A C atom (in a molecule with no bond to the surface; bonded to H, 2 C and Ru; one of 8 alike) of intact adsorbed Ru(EtCp)2 on pristine MgO (100) facet (coverage 0.71 per nm²) was studied in r²SCAN ΔSCF on r²SCAN+rVV10 geometries (remark: not checked against measurements), where its core-level C 1s binding-energy shift (relative to C bonded to H, 2 C and Ru in gaseous Ru(EtCp)2, a mean over 8 such atoms) equals -0.61 eV, its initial-state part of the C 1s shift (relative to C bonded to H, 2 C and Ru in gaseous Ru(EtCp)2, a mean over 8 such atoms) equals 0.04 eV and its final-state (screening) part of the C 1s shift (relative to C bonded to H, 2 C and Ru in gaseous Ru(EtCp)2, a mean over 8 such atoms) equals -0.65 eV. Within PBEsol ΔSCF on r²SCAN+rVV10 geometries, a C atom (in C4H10AlO; bonded to H, O and 2 C) of the adsorbed product of the step AlMe2(OiPr) → AlMe(OiPr)* + Me* on bare Ir(111) surface (coverage 0.98 per nm²) (remark: not checked against measurements; the product may have lower forms) is found to have a core-level C 1s binding-energy shift (relative to C bonded to H, O and 2 C in gaseous AlMe2(OiPr), after adding the adsorbate-free surface's work function) of -0.63 eV. A C atom (bonded to 3 H and Si; one of 3 alike) of intact adsorbed SiMe3F on bare Mo(110) surface (coverage 0.89 per nm²) was studied in PBEsol ΔSCF on r²SCAN+rVV10 geometries (remark: not checked against measurements; at best metastable, as a reacted form is lower; the hole is probably overscreened in this small cell), where its core-level C 1s binding-energy shift (relative to C bonded to 3 H and Si in gaseous SiMe3F, after adding the adsorbate-free surface's work function) equals -1.00 eV. Within HSE06 ΔSCF on r²SCAN geometries, the O-S pair (O_C–S_C) in cubic diamond (C) (charge +2, atom: C with 3 C at 1.51 to 1.54 Å and 1 O at 1.52 Å, 1.5 Å from the defect) (remark: such values missed their lab check; one k-point can split like atoms by about 0.3 eV) is found to have a C 1s binding energy shift with respect to the pristine bulk of 3.70 eV. A C atom (in C4F5; bonded to 2 C and F; C-C 1.33 to 1.43 Å, C-F 1.36 Å) of reacted hexafluorobutadiene (split into F (on Hf) and C4F5 (on O)) on hydroxylated (-111) facet of m-HfO2 bearing 2.3 terminal and 2.3 bridging OH groups plus 2.3 adsorbed H2O per nm² (coverage 0.76 per nm²) was studied in r²SCAN ΔSCF on r²SCAN+rVV10 geometries (remark: not checked against measurements; other products may be lower), where its ΔE_B(C 1s) relative to C(2 C, F) in gaseous C4F6 equals -1.97 eV, its initial-state part of the C 1s shift (relative to C bonded to 2 C and F in gaseous C4F6) equals -0.93 eV and its final-state (screening) part of the C 1s shift (relative to C bonded to 2 C and F in gaseous C4F6) equals -1.04 eV. Within r²SCAN ΔSCF on r²SCAN+rVV10 geometries, a C atom (bonded to 2 H and 2 C; one of 2 alike) of intact adsorbed butanal on bare Ru(0001) surface (coverage 0.99 per nm²) (remark: not checked against measurements) is found to have a core-level C 1s binding-energy shift (relative to C bonded to 2 H and 2 C in gaseous butanal, a mean over 2 such atoms, after adding the adsorbate-free surface's work function) of -1.26 eV, an initial-state part of the C 1s shift (relative to C bonded to 2 H and 2 C in gaseous butanal, a mean over 2 such atoms, after adding the adsorbate-free surface's work function) of 1.10 eV and a final-state (screening) part of the C 1s shift (relative to C bonded to 2 H and 2 C in gaseous butanal, a mean over 2 such atoms, after adding the adsorbate-free surface's work function) of -2.36 eV. Within r²SCAN ΔSCF on r²SCAN+rVV10 geometries, a C atom (in C4H10AlO; bonded to 2 H, C and Al) of the adsorbed product of the step O-AlEt2* + H2O2 → O-AlEt(OEt)* + H2O (earlier: AlEt3 monomer binds at O-H and loses Et as C2H6) on α-Al2O3 (0001) (hydroxylated, bridging OH: 15.3 nm⁻²) (coverage 0.73 per nm²) (remark: not checked against measurements; the product may have lower forms) is found to have a core-level shift (CLS) of C 1s relative to carbon bonded to 2 H, one C and one Al in the free AlEt3 molecule of -1.66 eV, an initial-state core-level binding-energy shift of C 1s relative to C bonded to 2 H, C and Al in TEAl gas of -0.93 eV and a ΔBE_FS of C 1s relative to C bonded to 2 H, C and Al in gaseous TEAl of -0.73 eV. Within r²SCAN ΔSCF on r²SCAN+rVV10 geometries, a C atom (in CO2; bonded to 2 O, and to Si of the surface) of reacted CO2 (inserted into a surface Si-Si bond) on Si(100)-(2×1) with two F atoms per dimer, one at each end (coverage 0.85 per nm²) (remark: not checked against measurements; other products may be lower; less sure, as electrons probably drifted into a level that the hole pulls down) is found to have a carbon 1s core-electron binding energy shift (ΔCEBE) from C bonded to 2 O in gaseous CO2 of -3.98 eV and a C 1s final-state shift (screening part only) vs. C bonded to 2 O in CO2(g) of -3.96 eV.